Relaxed structures from a DFT study of these cases:
- tetrakis(dimethylamido)hafnium adsorbed on a full inhibitor layer of dichlorodimethylsilane (bound by SiMe2Cl2 → SiC2H6* + 2 Cl*; 2.0 per nm²) on bare W(110)
- the reaction Hf(NMe2)4 → C8H23HfN4* + H* (by C-H scission; Hf(NMe2)4 = tetrakis(dimethylamido)hafnium) at a full inhibitor layer of dichlorodimethylsilane (bound by SiMe2Cl2 → SiC2H6* + 2 Cl*; 2.0 per nm²) on bare W(110)
- the reaction Hf(NMe2)4 → Hf(NMe2)3* + NMe2* (Hf(NMe2)4 = tetrakis(dimethylamido)hafnium) at a full inhibitor layer of dichlorodimethylsilane (bound by SiMe2Cl2 → SiC2H6* + 2 Cl*; 2.0 per nm²) on bare W(110)
- the reaction [Cl]* + Hf(NMe2)4 → NMe2* + [Cl]Hf(NMe2)3 (Hf(NMe2)4 = tetrakis(dimethylamido)hafnium) at a full inhibitor layer of dichlorodimethylsilane (bound by SiMe2Cl2 → SiC2H6* + 2 Cl*; 2.0 per nm²) on bare W(110)
- tetrakis(dimethylamido)hafnium adsorbed on a full inhibitor layer of dichlorodimethylsilane (bound by SiMe2Cl2 → SiC2H6* + 2 Cl*; 2.0 per nm²), less one molecule per cell, on bare W(110)
- the reaction Hf(NMe2)4 → C8H23HfN4* + H* (by C-H scission; Hf(NMe2)4 = tetrakis(dimethylamido)hafnium) at a full inhibitor layer of dichlorodimethylsilane (bound by SiMe2Cl2 → SiC2H6* + 2 Cl*; 2.0 per nm²), less one molecule per cell, on bare W(110)

They can include metastable forms and reference structures, such as a clean host or a free molecule. Learned potentials proposed many of the starting structures, and made any amorphous part.

A slab (C14Cl6H42HfN4Si3W84), relaxed in r2SCAN+rVV10 with the first 42 atoms held:
154
Lattice="12.9382 0 0 -5.9863 11.47 0 0 0 30" pbc="T T F"
W 3.862 0.273 6
W 11.586 0.819 6
W 6.373 1.365 6
W 1.159 1.912 6
W 8.883 2.458 6
W 3.669 3.004 6
W -1.545 3.55 6
W 6.179 4.096 6
W 0.965 4.643 6
W 8.69 5.189 6
W 3.476 5.735 6
W -1.738 6.281 6
W 5.986 6.827 6
W 0.772 7.374 6
W 8.497 7.92 6
W 3.283 8.466 6
W -1.931 9.012 6
W 5.793 9.558 6
W 0.579 10.104 6
W -4.635 10.651 6
W 3.09 11.197 6
W 0 0 8.235
W 7.724 0.546 8.235
W 2.51 1.092 8.235
W 10.235 1.639 8.235
W 5.021 2.185 8.235
W -0.193 2.731 8.235
W 7.531 3.277 8.235
W 2.317 3.823 8.235
W 10.042 4.37 8.235
W 4.828 4.916 8.235
W -0.386 5.462 8.235
W 7.338 6.008 8.235
W 2.124 6.554 8.235
W -3.09 7.101 8.235
W 4.635 7.647 8.235
W -0.579 8.193 8.235
W 7.145 8.739 8.235
W 1.931 9.285 8.235
W -3.283 9.832 8.235
W 4.441 10.378 8.235
W -0.772 10.924 8.235
W 3.873 0.275 10.447
W -1.535 3.542 10.44
W 11.58 0.823 10.472
W 6.393 1.374 10.469
W 1.149 1.9 10.469
W 8.885 2.457 10.46
W 3.664 3.01 10.467
W 6.171 4.096 10.472
W 0.976 4.645 10.481
W 8.681 5.173 10.467
W 3.473 5.727 10.483
W -1.722 6.297 10.495
W 5.982 6.827 10.461
W 0.773 7.378 10.502
W 8.498 7.923 10.485
W 3.286 8.458 10.462
W -1.926 9.015 10.504
W 5.794 9.574 10.472
W 0.568 10.094 10.486
W -4.626 10.648 10.473
W 3.089 11.205 10.473
W 7.765 0.62 12.642
W 2.548 1.067 12.613
W 10.227 1.617 12.639
W -0.176 2.774 12.626
W 10.069 4.386 12.619
W 4.792 4.924 12.632
W -0.405 5.376 12.63
W -3.109 7.012 12.632
W 4.644 7.713 12.616
W 7.076 8.734 12.608
W 1.937 9.36 12.617
W -0.764 10.953 12.626
W 0.004 0.01 12.686
W 5.049 2.218 12.723
W 7.518 3.307 12.749
W 2.305 3.741 12.704
W 7.303 6.045 12.677
W 2.121 6.544 12.678
W -3.256 9.892 12.658
W 4.373 10.346 12.653
W -0.558 8.2 12.824
Cl 11.947 1.542 14.6
Cl 4.003 6.44 14.615
Cl 0.404 6.518 14.636
H 6.936 6.907 14.586
Cl -2.441 8.233 14.632
Cl 0.373 9.735 14.591
Cl -5.192 9.99 14.634
Si 3.505 2.167 14.725
H 2.106 4.441 14.736
Si 8.508 4.672 14.654
Si 6.322 2.612 14.943
H 4.596 10.4 14.898
C 7.541 6.225 15.25
H 7.728 0.512 15.339
C 2.529 3.658 15.411
H 8.252 6.907 15.72
H 5.224 8.922 15.679
C 7.096 1.191 15.926
H 1.658 3.251 15.929
H 3.527 9.432 15.93
C 4.57 9.776 15.854
H -2.121 11.467 15.917
H 6.809 5.89 15.984
H 9.981 3.259 16.088
H 3.131 4.244 16.108
C 3.343 0.927 16.152
C 9.471 4.214 16.219
H 5.252 4.599 16.161
H 2.286 0.696 16.32
H 6.342 0.587 16.439
C 5.781 3.686 16.428
H 10.225 4.985 16.404
H 9.962 0.86 16.455
H 7.746 1.635 16.686
H 6.648 3.951 17.038
N 4.992 10.545 16.968
H 3.742 1.338 17.085
H 5.127 3.09 17.071
H 8.82 4.159 17.097
H -3.606 8.157 17.174
C 10.051 0.146 17.285
H -0.418 2.04 17.525
H -3.698 9.889 17.501
H 3.058 11.234 17.505
H 1.282 2.364 17.9
C -3.91 8.902 17.923
H 7.59 6.662 18.091
H 10.388 0.711 18.166
C 0.34 1.97 18.309
N 7.628 8.769 18.267
Hf 6.382 10.376 18.459
N 0.494 0.606 18.756
C 7.344 7.457 18.811
H -3.257 8.757 18.799
H 0.043 2.638 19.132
H 6.287 7.357 19.067
H 4.016 8.733 19.054
H 2.547 0.732 19.277
C 1.573 0.468 19.716
H 7.929 7.257 19.723
C 4.146 9.126 20.068
N 5.268 10.039 20.127
H -4.337 10.902 20.073
H 3.203 9.618 20.351
H 1.421 1.107 20.598
H 4.28 8.266 20.742
C 5.426 10.608 21.446
H 6.271 11.299 21.47
H 4.53 11.167 21.756
H 5.602 9.833 22.207

A slab (C14Cl6H42HfN4Si3W84), relaxed in r2SCAN+rVV10 with the first 42 atoms held:
154
Lattice="12.9382 0 0 -5.9863 11.47 0 0 0 30" pbc="T T F"
W 3.862 0.273 6
W 11.586 0.819 6
W 6.373 1.365 6
W 1.159 1.912 6
W 8.883 2.458 6
W 3.669 3.004 6
W -1.545 3.55 6
W 6.179 4.096 6
W 0.965 4.643 6
W 8.69 5.189 6
W 3.476 5.735 6
W -1.738 6.281 6
W 5.986 6.827 6
W 0.772 7.374 6
W 8.497 7.92 6
W 3.283 8.466 6
W -1.931 9.012 6
W 5.793 9.558 6
W 0.579 10.104 6
W -4.635 10.651 6
W 3.09 11.197 6
W 0 0 8.235
W 7.724 0.546 8.235
W 2.51 1.092 8.235
W 10.235 1.639 8.235
W 5.021 2.185 8.235
W -0.193 2.731 8.235
W 7.531 3.277 8.235
W 2.317 3.823 8.235
W 10.042 4.37 8.235
W 4.828 4.916 8.235
W -0.386 5.462 8.235
W 7.338 6.008 8.235
W 2.124 6.554 8.235
W -3.09 7.101 8.235
W 4.635 7.647 8.235
W -0.579 8.193 8.235
W 7.145 8.739 8.235
W 1.931 9.285 8.235
W -3.283 9.832 8.235
W 4.441 10.378 8.235
W -0.772 10.924 8.235
W -1.538 3.539 10.44
W 3.871 0.275 10.454
W 11.583 0.81 10.495
W 6.387 1.378 10.465
W 1.154 1.902 10.469
W 8.889 2.454 10.457
W 3.661 3.009 10.47
W 6.169 4.093 10.468
W 0.975 4.647 10.481
W 8.681 5.173 10.467
W 3.47 5.727 10.481
W -1.723 6.299 10.491
W 5.983 6.824 10.457
W 0.767 7.38 10.511
W 8.506 7.913 10.462
W 3.283 8.461 10.464
W -1.928 9.017 10.496
W 5.793 9.565 10.474
W 0.566 10.095 10.491
W -4.637 10.648 10.465
W 3.086 11.204 10.472
W 7.776 0.621 12.638
W 2.515 1.018 12.619
W 10.225 1.625 12.649
W -0.192 2.783 12.617
W 10.064 4.401 12.61
W 4.783 4.911 12.632
W -0.424 5.378 12.632
W -3.122 7.033 12.633
W 4.602 7.659 12.607
W 7.092 8.748 12.583
W 1.966 9.375 12.635
W -3.25 9.847 12.641
W -0.739 10.964 12.629
W 0.031 0.019 12.713
W 5.05 2.205 12.728
W 7.516 3.306 12.741
W 2.305 3.734 12.709
W 7.283 6.053 12.666
W 2.111 6.539 12.675
W 4.386 10.317 12.672
W -0.59 8.202 12.84
Cl 11.896 1.681 14.631
Si 8.492 4.696 14.635
Cl 4.006 6.421 14.634
Cl 0.376 6.54 14.62
H 6.902 6.904 14.611
Cl -2.541 8.351 14.632
Cl 0.362 9.72 14.591
Cl 6.185 10.003 14.579
Si 3.497 2.15 14.72
H 2.061 4.416 14.743
Si 6.381 2.554 14.933
H 7.832 0.453 15.228
C 7.515 6.227 15.264
C 2.513 3.64 15.407
H 8.233 6.897 15.739
C 7.253 1.144 15.857
H 3.655 9.393 15.857
H 3.968 0.053 15.995
H 1.663 3.221 15.951
H 10.068 3.347 16.014
H 6.799 5.864 16.002
H 3.13 4.233 16.085
C 3.357 0.94 16.17
C 9.505 4.266 16.17
H 5.287 4.495 16.179
H 2.314 0.622 16.274
C 5.835 3.591 16.438
H 10.214 5.075 16.367
H 6.561 0.543 16.456
H 7.979 1.602 16.539
H 7.74 9.006 16.697
H 5.311 7.684 16.76
H 3.406 10.864 16.805
H -3.608 9.76 16.853
C 3.574 9.787 16.883
H 6.699 3.869 17.048
H 3.656 1.402 17.117
H 5.195 2.978 17.079
H 8.868 4.153 17.054
H -0.621 2.857 17.281
H 2.675 9.332 17.33
C -4.428 9.295 17.417
C 5.067 8.105 17.746
N 4.756 9.518 17.665
H 0.718 1.867 17.89
H -4.025 8.372 17.87
H 9.941 2.162 17.995
C -0.268 2.266 18.139
H 4.233 7.518 18.161
H 5.941 7.932 18.392
N -4.965 10.197 18.408
N 11.768 1.187 18.458
C 10.444 1.651 18.827
Hf 6.021 10.668 18.759
H -3.122 11.124 18.871
H -0.152 2.964 18.984
H 9.806 0.808 19.125
C -3.952 10.598 19.364
H 10.474 2.349 19.678
H -3.526 9.735 19.899
H -4.37 11.275 20.116
H 4.678 8.523 20.571
N 5.622 10.392 20.746
H 12.425 0.781 21.288
C 4.969 9.245 21.338
C 5.995 11.364 21.751
H 4.057 9.532 21.884
H 5.623 8.725 22.055
H 11.11 0.23 22.335
H 6.727 10.959 22.468

A slab (C14Cl6H42HfN4Si3W84), relaxed in r2SCAN+rVV10 with the first 42 atoms held:
154
Lattice="12.9382 0 0 -5.9863 11.47 0 0 0 30" pbc="T T F"
W 3.862 0.273 6
W 11.586 0.819 6
W 6.373 1.365 6
W 1.159 1.912 6
W 8.883 2.458 6
W 3.669 3.004 6
W -1.545 3.55 6
W 6.179 4.096 6
W 0.965 4.643 6
W 8.69 5.189 6
W 3.476 5.735 6
W -1.738 6.281 6
W 5.986 6.827 6
W 0.772 7.374 6
W 8.497 7.92 6
W 3.283 8.466 6
W -1.931 9.012 6
W 5.793 9.558 6
W 0.579 10.104 6
W -4.635 10.651 6
W 3.09 11.197 6
W 0 0 8.235
W 7.724 0.546 8.235
W 2.51 1.092 8.235
W 10.235 1.639 8.235
W 5.021 2.185 8.235
W -0.193 2.731 8.235
W 7.531 3.277 8.235
W 2.317 3.823 8.235
W 10.042 4.37 8.235
W 4.828 4.916 8.235
W -0.386 5.462 8.235
W 7.338 6.008 8.235
W 2.124 6.554 8.235
W -3.09 7.101 8.235
W 4.635 7.647 8.235
W -0.579 8.193 8.235
W 7.145 8.739 8.235
W 1.931 9.285 8.235
W -3.283 9.832 8.235
W 4.441 10.378 8.235
W -0.772 10.924 8.235
W 3.874 0.278 10.442
W -1.531 3.544 10.436
W 11.57 0.807 10.485
W 6.391 1.378 10.461
W 1.151 1.902 10.466
W 8.89 2.457 10.451
W 3.663 3.013 10.463
W 6.174 4.097 10.462
W 0.98 4.647 10.479
W 8.682 5.176 10.464
W 3.475 5.73 10.48
W -1.721 6.293 10.486
W 5.981 6.834 10.464
W 0.774 7.376 10.503
W 8.499 7.924 10.481
W 3.285 8.471 10.491
W -1.923 9.012 10.496
W 5.795 9.577 10.48
W 0.569 10.09 10.485
W -4.628 10.649 10.475
W 3.082 11.205 10.476
W 7.757 0.65 12.625
W 2.55 1.079 12.611
W 10.248 1.633 12.627
W -0.165 2.793 12.617
W 10.08 4.394 12.615
W 4.802 4.913 12.625
W -0.394 5.389 12.631
W -3.114 7.013 12.628
W 4.661 7.701 12.633
W 7.076 8.735 12.602
W 1.912 9.354 12.646
W -3.266 9.901 12.645
W -0.78 10.956 12.626
W 12.92 0.032 12.689
W 5.067 2.213 12.712
W 7.537 3.316 12.731
W 2.315 3.735 12.706
W 7.311 6.051 12.681
W 2.132 6.536 12.675
W -0.601 8.208 12.79
W 4.392 10.322 12.84
H 2.695 10.675 13.689
Cl 11.966 1.613 14.597
Si 8.505 4.667 14.65
Cl 4.06 6.365 14.604
H 6.933 6.894 14.629
Cl 0.187 9.734 14.589
Cl -5.051 10 14.556
Si 3.551 2.15 14.721
Cl 0.443 6.484 14.653
Cl -2.444 8.112 14.681
H 2.099 4.381 14.783
Si 6.406 2.55 14.91
H 7.784 0.403 15.21
H 2.501 8.523 15.218
C 4.605 10.349 15.171
C 7.548 6.213 15.28
H 5.645 10.614 15.347
C 2.574 3.62 15.446
H 3.988 11.239 15.386
H 8.28 6.885 15.732
C 7.243 1.121 15.839
H 4.069 0.016 15.916
H 1.736 3.193 16.005
H 6.832 5.877 16.033
C 3.471 0.9 16.142
H 9.96 3.214 16.069
H 3.191 4.223 16.114
N 4.272 9.285 16.059
C 9.512 4.202 16.183
H 5.357 4.502 16.176
C 2.875 8.966 16.157
H 2.436 0.579 16.276
H 10.317 4.932 16.309
H 6.532 0.548 16.443
C 5.881 3.581 16.423
H 2.264 9.854 16.374
H 7.989 1.556 16.515
H 6.753 3.831 17.032
H 2.689 8.235 16.955
H -5.274 11.427 17.046
H 3.803 1.332 17.09
H 5.229 2.976 17.058
H 8.896 4.218 17.088
H -3.844 9.325 17.092
H 3.202 6.197 17.616
H 8.408 7.872 17.826
Hf 5.241 8.731 17.776
N 7.115 9.526 17.805
H 3.75 11.379 17.828
C -4.498 8.963 17.898
C 7.137 10.974 17.897
H 6.122 11.385 17.896
H 4.223 4.871 18.18
C 3.921 5.906 18.385
N 5.058 6.8 18.399
H -5.309 11.32 18.819
H -4.01 9.224 18.851
C 3.564 11.077 18.863
H 6.538 5.402 19.003
H 2.472 11.073 19.009
N 4.143 9.78 19.138
C 6.077 6.347 19.328
H 3.398 5.905 19.354
H 6.881 7.087 19.422
H 9.961 0.39 19.52
H 5.667 6.181 20.336
C 3.86 9.347 20.489
H 4.293 8.362 20.679
H 2.777 9.276 20.674
H 4.27 10.043 21.237

A slab (C14Cl6H42HfN4Si3W84), relaxed in r2SCAN+rVV10 with the first 42 atoms held:
154
Lattice="12.9382 0 0 -5.9863 11.47 0 0 0 30" pbc="T T F"
W 3.862 0.273 6
W 11.586 0.819 6
W 6.373 1.365 6
W 1.159 1.912 6
W 8.883 2.458 6
W 3.669 3.004 6
W -1.545 3.55 6
W 6.179 4.096 6
W 0.965 4.643 6
W 8.69 5.189 6
W 3.476 5.735 6
W -1.738 6.281 6
W 5.986 6.827 6
W 0.772 7.374 6
W 8.497 7.92 6
W 3.283 8.466 6
W -1.931 9.012 6
W 5.793 9.558 6
W 0.579 10.104 6
W -4.635 10.651 6
W 3.09 11.197 6
W 0 0 8.235
W 7.724 0.546 8.235
W 2.51 1.092 8.235
W 10.235 1.639 8.235
W 5.021 2.185 8.235
W -0.193 2.731 8.235
W 7.531 3.277 8.235
W 2.317 3.823 8.235
W 10.042 4.37 8.235
W 4.828 4.916 8.235
W -0.386 5.462 8.235
W 7.338 6.008 8.235
W 2.124 6.554 8.235
W -3.09 7.101 8.235
W 4.635 7.647 8.235
W -0.579 8.193 8.235
W 7.145 8.739 8.235
W 1.931 9.285 8.235
W -3.283 9.832 8.235
W 4.441 10.378 8.235
W -0.772 10.924 8.235
W 3.876 0.281 10.437
W -1.532 3.54 10.44
W 11.571 0.81 10.478
W 6.391 1.38 10.466
W 1.151 1.904 10.468
W 8.891 2.459 10.456
W 3.665 3.014 10.469
W 6.175 4.096 10.464
W 0.976 4.643 10.48
W 8.682 5.173 10.463
W 3.479 5.739 10.484
W -1.721 6.295 10.491
W 5.978 6.829 10.468
W 0.774 7.374 10.503
W 8.495 7.925 10.476
W 3.286 8.468 10.495
W -1.919 9.011 10.486
W 5.786 9.57 10.487
W 0.565 10.09 10.483
W -4.624 10.654 10.463
W 3.081 11.21 10.467
W 7.755 0.636 12.622
W 2.554 1.083 12.614
W 10.243 1.622 12.624
W -0.171 2.779 12.631
W 10.071 4.39 12.617
W 4.795 4.937 12.624
W -0.404 5.375 12.629
W -3.113 7.008 12.627
W 7.12 8.735 12.572
W 1.884 9.349 12.628
W -3.248 9.899 12.617
W -0.774 10.954 12.623
W 0.001 0.031 12.67
W 5.059 2.209 12.722
W 7.527 3.315 12.739
W 2.31 3.741 12.698
W 7.305 6.053 12.673
W 2.126 6.554 12.662
W 4.626 7.711 12.723
W -0.598 8.208 12.841
W 4.409 10.299 12.781
H 2.754 10.665 13.68
Cl -4.941 10.081 14.54
Cl 11.964 1.576 14.63
Si 8.514 4.674 14.649
Cl 0.429 6.513 14.629
H 6.908 6.871 14.586
Cl 0.152 9.767 14.631
H 4.945 10.494 14.633
Si 3.526 2.14 14.735
Cl 4.073 6.274 14.654
Cl -2.435 8.074 14.702
H 2.074 4.373 14.786
C 4.927 9.314 14.809
Si 6.356 2.612 14.937
H 5.976 9.105 14.985
H 7.761 0.502 15.213
C 7.532 6.21 15.252
H 2.337 8.49 15.391
C 2.536 3.607 15.452
H 8.234 6.909 15.707
C 7.206 1.188 15.864
H -2.057 11.44 15.931
H 1.688 3.172 15.988
H 6.814 5.869 15.997
N 4.282 8.996 15.997
H 2.521 10.168 15.962
H 10.021 3.276 16.067
H 3.138 4.203 16.139
C 2.852 9.136 16.111
C 3.396 0.893 16.16
C 9.503 4.227 16.2
H 5.281 4.546 16.24
H 2.342 0.649 16.325
H 10.252 5.005 16.373
H 6.505 0.589 16.452
H 7.946 1.623 16.546
C 5.827 3.633 16.465
H 3.784 1.309 17.096
H 5.193 3.005 17.099
H 6.705 3.888 17.065
H 8.862 4.17 17.086
H 2.518 8.835 17.117
H 5.157 11.46 17.205
H -4.161 9.488 17.302
H 2.796 6.353 17.376
H 7.396 10.538 17.628
H 8.628 7.094 17.841
Hf 5.018 8.66 17.903
N 7.048 8.493 18.005
C -5.012 9.648 17.979
H 9.784 0.718 18.061
C 10.717 0.151 18.202
H 3.537 5.089 18.369
C 3.152 6.12 18.382
H 7.107 6.438 18.461
C 7.757 7.317 18.472
H 11.416 0.794 18.759
N 4.174 7.056 18.793
N 4.491 10.36 18.878
H -4.605 9.873 18.977
H 2.288 6.139 19.061
H 8.133 7.451 19.499
C 4.685 6.774 20.121
H 2.907 11.066 20.083
H 5.143 5.777 20.18
C 3.873 10.546 20.17
H 5.458 7.502 20.403
H 3.688 9.583 20.651
H 4.504 11.145 20.844
H 3.894 6.826 20.883

A slab (C6Cl6H18Si3W84), relaxed in r2SCAN+rVV10 with the first 42 atoms held:
117
Lattice="12.9382 0 0 -5.9863 11.47 0 0 0 25" pbc="T T F"
W 3.862 0.273 6
W 11.586 0.819 6
W 6.373 1.365 6
W 1.159 1.912 6
W 8.883 2.458 6
W 3.669 3.004 6
W -1.545 3.55 6
W 6.179 4.096 6
W 0.965 4.643 6
W 8.69 5.189 6
W 3.476 5.735 6
W -1.738 6.281 6
W 5.986 6.827 6
W 0.772 7.374 6
W 8.497 7.92 6
W 3.283 8.466 6
W -1.931 9.012 6
W 5.793 9.558 6
W 0.579 10.104 6
W -4.635 10.651 6
W 3.09 11.197 6
W 0 0 8.235
W 7.724 0.546 8.235
W 2.51 1.092 8.235
W 10.235 1.639 8.235
W 5.021 2.185 8.235
W -0.193 2.731 8.235
W 7.531 3.277 8.235
W 2.317 3.823 8.235
W 10.042 4.37 8.235
W 4.828 4.916 8.235
W -0.386 5.462 8.235
W 7.338 6.008 8.235
W 2.124 6.554 8.235
W -3.09 7.101 8.235
W 4.635 7.647 8.235
W -0.579 8.193 8.235
W 7.145 8.739 8.235
W 1.931 9.285 8.235
W -3.283 9.832 8.235
W 4.441 10.378 8.235
W -0.772 10.924 8.235
W 3.873 0.277 10.448
W -1.533 3.543 10.44
W 11.584 0.827 10.466
W 6.392 1.374 10.467
W 1.15 1.899 10.471
W 8.885 2.457 10.454
W 3.663 3.011 10.468
W 6.168 4.098 10.47
W 0.978 4.644 10.483
W 8.682 5.175 10.466
W 3.475 5.728 10.488
W -1.721 6.297 10.492
W 5.982 6.827 10.464
W 0.774 7.378 10.505
W 8.498 7.922 10.486
W 3.283 8.453 10.462
W -1.927 9.015 10.507
W 5.793 9.572 10.469
W 0.567 10.094 10.49
W -4.628 10.647 10.476
W 3.088 11.203 10.47
W 7.768 0.622 12.648
W 2.545 1.063 12.613
W 10.235 1.613 12.631
W -0.175 2.772 12.632
W 10.073 4.387 12.613
W 4.795 4.923 12.635
W -0.402 5.376 12.63
W -3.111 7.011 12.632
W 4.641 7.724 12.632
W 7.071 8.735 12.612
W 1.941 9.363 12.63
W 4.367 10.349 12.608
W -0.765 10.955 12.631
W -0.004 0.01 12.692
W 5.056 2.215 12.723
W 7.527 3.311 12.732
W 2.308 3.737 12.711
W 7.307 6.047 12.682
W 2.123 6.541 12.686
W -3.253 9.889 12.659
W -0.562 8.195 12.821
Cl 11.919 1.539 14.604
Cl 4.005 6.435 14.618
Cl 0.404 6.515 14.634
H 6.944 6.881 14.631
Cl -2.465 8.238 14.64
Cl 0.358 9.719 14.584
Cl 7.702 9.983 14.639
Si 3.522 2.155 14.727
Si 8.505 4.648 14.652
H 2.104 4.41 14.771
Si 6.417 2.52 14.915
H 7.887 0.412 15.173
C 7.546 6.189 15.283
C 2.559 3.641 15.44
C 7.304 1.097 15.807
H 8.266 6.854 15.763
H 3.949 0.002 15.928
H 1.712 3.23 15.995
H 9.998 3.215 16.048
H 6.818 5.839 16.014
C 3.378 0.906 16.144
H 3.181 4.237 16.111
C 9.513 4.181 16.183
H 5.333 4.442 16.185
H 2.328 0.622 16.27
H 10.289 4.937 16.334
H 6.615 0.487 16.398
C 5.878 3.534 16.438
H 8.033 1.547 16.491
H 6.742 3.803 17.049
H 3.719 1.331 17.093
H 5.234 2.917 17.072
H 8.891 4.152 17.082

A slab (C14Cl6H42HfN4Si3W84), relaxed in r2SCAN+rVV10 with the first 42 atoms held:
154
Lattice="12.9382 0 0 -5.9863 11.47 0 0 0 30" pbc="T T F"
W 3.862 0.273 6
W 11.586 0.819 6
W 6.373 1.365 6
W 1.159 1.912 6
W 8.883 2.458 6
W 3.669 3.004 6
W -1.545 3.55 6
W 6.179 4.096 6
W 0.965 4.643 6
W 8.69 5.189 6
W 3.476 5.735 6
W -1.738 6.281 6
W 5.986 6.827 6
W 0.772 7.374 6
W 8.497 7.92 6
W 3.283 8.466 6
W -1.931 9.012 6
W 5.793 9.558 6
W 0.579 10.104 6
W -4.635 10.651 6
W 3.09 11.197 6
W 0 0 8.235
W 7.724 0.546 8.235
W 2.51 1.092 8.235
W 10.235 1.639 8.235
W 5.021 2.185 8.235
W -0.193 2.731 8.235
W 7.531 3.277 8.235
W 2.317 3.823 8.235
W 10.042 4.37 8.235
W 4.828 4.916 8.235
W -0.386 5.462 8.235
W 7.338 6.008 8.235
W 2.124 6.554 8.235
W -3.09 7.101 8.235
W 4.635 7.647 8.235
W -0.579 8.193 8.235
W 7.145 8.739 8.235
W 1.931 9.285 8.235
W -3.283 9.832 8.235
W 4.441 10.378 8.235
W -0.772 10.924 8.235
W -1.528 3.543 10.417
W 3.875 0.266 10.455
W 11.573 0.802 10.488
W 6.388 1.381 10.456
W 1.15 1.902 10.471
W 8.89 2.465 10.458
W 3.66 3.006 10.453
W 6.172 4.106 10.48
W 0.977 4.641 10.48
W 8.681 5.184 10.467
W 3.478 5.739 10.476
W -1.729 6.284 10.486
W 5.987 6.842 10.46
W 0.789 7.379 10.501
W 8.507 7.925 10.49
W 3.291 8.484 10.507
W -1.922 9.007 10.469
W 5.795 9.572 10.489
W 0.576 10.101 10.47
W -4.632 10.648 10.48
W 3.083 11.181 10.475
W 7.683 0.578 12.602
W 2.56 1.069 12.598
W 10.157 1.658 12.561
W -0.184 2.764 12.641
W 10.06 4.387 12.618
W 4.829 4.927 12.576
W -0.411 5.362 12.609
W -3.09 7.017 12.646
W 7.093 8.728 12.604
W -0.775 10.958 12.593
W -0.024 0.045 12.71
W 5.045 2.213 12.707
W 2.333 3.772 12.696
W 7.309 6.039 12.69
W 2.17 6.546 12.671
W 4.643 7.713 12.671
W -0.575 8.256 12.669
W 1.911 9.369 12.715
W -3.233 9.88 12.661
W 7.516 3.306 12.771
W 4.408 10.411 12.886
Cl 0.385 6.554 14.525
Cl -2.289 8.286 14.625
Cl -4.978 9.966 14.552
Si 3.504 2.228 14.705
H 2.079 4.508 14.669
Si 8.634 4.688 14.665
H 6.998 6.867 14.67
Cl -0.235 1.593 14.8
Cl 3.778 6.87 14.937
N 4.504 10.679 14.866
H 9.396 1.023 14.989
Si 6.209 2.702 14.955
C 2.541 3.745 15.348
C 7.713 6.258 15.284
Cl 1.637 9.354 15.269
H 5.596 8.946 15.362
C 9.886 0.287 15.636
H 7.027 0.377 15.566
H 8.444 6.977 15.656
C 5.156 9.821 15.828
H 1.699 3.354 15.922
H 3.842 0.098 15.977
H 3.174 4.366 15.982
H 5.287 4.872 15.987
C 6.763 1.298 16.084
H 10.037 3.214 16.106
H 7.094 5.906 16.105
H 10.647 0.799 16.236
C 3.286 1.021 16.15
H 2.225 0.776 16.255
C 5.696 3.922 16.329
C 9.441 4.112 16.279
H 3.146 11.347 16.318
H 5.922 10.372 16.393
H 10.114 4.903 16.626
H 4.421 9.497 16.59
H 7.626 1.624 16.674
H 5.96 1.059 16.787
H 5.788 7.359 16.906
H 4.955 3.443 16.976
H 6.563 4.12 16.964
H -1.059 6.585 17.027
H 3.619 1.471 17.092
H 8.715 3.916 17.074
H -0.499 8.249 17.136
Hf 2.53 7.973 17.206
H 0.426 4.766 17.461
N 0.947 6.797 17.636
C -0.425 7.268 17.61
C 5.546 7.121 17.939
H 0.376 10.035 17.922
H 2.043 5.065 18.118
C 1.014 5.429 18.112
H 5.966 6.131 18.165
N 4.122 7.15 18.151
N 2.377 9.588 18.429
H 1.317 11.411 18.482
H -0.85 7.339 18.621
H 6.064 7.846 18.588
C 1.151 10.336 18.63
H 3.638 11.184 18.993
H 0.609 5.335 19.131
H 4.362 9.572 19.124
C 3.436 10.133 19.254
C 3.794 6.771 19.519
H 0.757 10.197 19.648
H 4.056 5.722 19.714
H 2.726 6.892 19.721
H 4.336 7.394 20.245
H 3.169 10.111 20.321
